Calculations on tetragonal Ge2SiC in P-4m2 (+1.5% [110] uniaxial strain) with PET-OMat-S (machine-learned potential) yield a volume of 16.9 A^3/atom.
With r2SCAN, we obtain for tetragonal RbHI2 in I4/mcm a relative permittivity ε_r (electronic contribution, averaged over directions) of 3.179, a long-wavelength index of refraction (isotropic average) of 1.783 and an extraordinary minus ordinary refractive index of -0.246.
With HSE06, we obtain for orthorhombic RuIr in Pmma an average DOS within approximately ±0.2 eV of the Fermi level of 0.657 states/eV per atom and an average v_F of 6.462 10⁵ m/s.
Calculations on rhombohedral GeSb2Se2Te2 in R-3m with HSE06 yield an E_form of 0.02 eV per atom.
Calculations on monoclinic Ca2Os2SiGeC in Cm with PET-OMat-S (machine-learned potential) yield a speed of sound (shear waves, polycrystal) of 2.700 km s⁻¹ and a Debye temperature from elastic constants of 340.8 K.
Calculations on trigonal WTaAl10 in P312 with WC yield an average DOS within approximately ±0.4 eV of the Fermi level of 0.394 states/eV per atom.
Calculations on rhombohedral Sn2CGe in R3m with PBEsol (remark: without LO-TO splitting) yield a highest Γ-point phonon frequency of 557 cm^-1.
With vdW-DF-cx, we obtain for β-Ag2CdI4 in I-42m ((100) in-plane biaxial strain of +1.2%) a frequency of the lowest Γ-point optical mode (negative values denote imaginary frequencies) of 24.36 cm^-1.
Calculations on Y2TaVO8 in I-4m2 with r2SCAN yield a density of 5.314 g/cm^3, a nearest-neighbor distance averaged over all atoms of 1.866 Å, a unit-cell edge length a of 7.195 Å, a lattice constant c of 6.492 Å, an average distance between V and its 4 nearest neighbours of 1.716 Å and an average distance between Ta and its 4 nearest neighbours of 1.847 Å.
With r2SCAN, we obtain for Nb2CrMn in Fm-3m (-2% uniaxial strain along [001]) a frequency of the lowest Γ-point optical mode (negative values denote imaginary frequencies) of 233.1 cm^-1.
With PBEsol, we obtain for trigonal Pb2CdSe2Te in P3m1 an arithmetic mean of the Voigt and Reuss shear moduli of 21.48 GPa, an aggregate Young's modulus Y (VRH) of 57.02 GPa, a C11 of 82.70 GPa, a C12 of 40.40 GPa and a C13 of 43.90 GPa.
Calculations on Hg2SSe in I-42d with r2SCAN (remark: doubtful: two programs disagree under PBEsol) yield an E_form of -0.22 eV per atom.
With PBEsol, we obtain for cubic ScZrNi2 in Fm-3m an E_form of -0.44 eV per atom.
With r2SCAN, we obtain for rhombohedral KRhSe2 in R-3m a density of 5.448 g/cm^3, a nearest-neighbor distance averaged over all atoms of 2.708 Å, a unit-cell edge length a of 3.853 Å, a lattice constant c of 21.34 Å and a ⟨d⟩ from the K site to its 6 NNs of 3.229 Å.
With BEEF-vdW, we obtain for hexagonal ordered RbCd0.5Zn0.5Bi in P-6m2 (with the lattice vectors of Rb2CdZnSb2) a computed VBM–CBM gap of 0.00 eV.
With SevenNet-l3i5 (machine-learned potential), we obtain for LaTi2Si2N in I4/mmm an E_form of -0.74 eV per atom.